First-principles data

Calculations on Cl₂(ads) on clean Mo(110) (coverage 0.89 per nm², reacted: split into 2 × Cl (on Mo), 1 Cl-Cl bond opened) with rev-vdW-DF2 yield a shortest bond from adsorbate Cl to surface Mo of 2.50 Å.